Calculated properties

Compound; System; Theory; Remark; Ground-state spin multiplicity
gaseous Nb(SH)4⁺; cation of: tetrakis(sulfanyl)niobium; ωB97M-V//ωB97X-D3(BJ); -; 1
gaseous RuCp(CO)⁺; cation of: carbonyl(cyclopentadienyl)ruthenium; ωB97M-V//ωB97X-D3(BJ); -; 1
gaseous Nb(NtBu)Cl2⁻; anion of: (tert-butylimido)dichloroniobium; ωB97M-V//ωB97X-D3(BJ); a ground state's spin is unsure; 3
gaseous NbO(NH2)2⁺; cation of: diamidooxoniobium; ωB97M-V//ωB97X-D3(BJ); -; 1
gaseous Ir(PMe3)⁻; anion of: (trimethylphosphine)iridium; ωB97M-V//ωB97X-D3(BJ); "a ground state's spin is unsure; more diffuse functions might bind the anion more; the ion is at best metastable"; 1
gaseous Y(EtCp)⁻; anion of: (ethylcyclopentadienyl)yttrium; ωB97M-V//ωB97X-D3(BJ); -; 2
gaseous RhF4⁻; anion of: rhodium tetrafluoride; ωB97M-V//ωB97X-D3(BJ); -; 3
gaseous Mo(NtBu)Cl2; name: (tert-butylimido)dichloromolybdenum; ωB97M-V//ωB97X-D3(BJ); -; 3
gaseous ScH; name: scandium monohydride; ωB97M-V//ωB97X-D3(BJ); "a ground state's spin is unsure; spin-contaminated"; 1
gaseous HfI⁻; anion of: hafnium monoiodide; ωB97M-V//ωB97X-D3(BJ); -; 3
gaseous Mn(MeCp)(CO)2⁻; anion of: dicarbonyl(methylcyclopentadienyl)manganese; ωB97M-V//ωB97X-D3(BJ); -; 2
gaseous ReCp(CO)2(N2); -; ωB97M-V//PBE0-D3(BJ); -; 1
gaseous FeBr(CO)4⁺; cation of: bromotetracarbonyliron; ωB97M-V//ωB97X-D3(BJ); a ground state's spin is unsure; 1
gaseous RhCl3⁻; anion of: rhodium trichloride; ωB97M-V//ωB97X-D3(BJ); a ground state's spin is unsure; 4
gaseous Hf(NMe2)2(NEtMe)⁻; anion of: bis(dimethylamido)(ethylmethylamido)hafnium; ωB97M-V//ωB97X-D3(BJ); more diffuse functions might bind the anion more; 1
gaseous WCl2Br⁻; anion of: bromodichlorotungsten; ωB97M-V//ωB97X-D3(BJ); -; 5